Simulation summary

Within HSE06 ΔSCF on r2SCAN+rVV10 geometries, a surface Hf atom (bonded to 6 O, and to F of the adsorbate; 1.9 Å below the adsorbate-free surface's top heavy atom; one of 2 alike) beside reacted NF3 (split into FNO (with O from the slab, with no bond to the surface) and 2 × F (on Hf)) on hydroxylated m-HfO2(-111) with 2.3 terminal OH, 2.3 bridging OH and 2.3 H2O per nm² (adsorption density 0.76 nm⁻²) (remark: its lab check passed, but had no case like this; its calibration, in a metal, may not carry over; other products may be lower; less sure for a transition metal in a compound) is found to have a binding energy Eb of the hafnium 4f7/2 level with respect to the vacuum level of the surface without adsorbates (calibrated to one measured line) of 20.98 eV.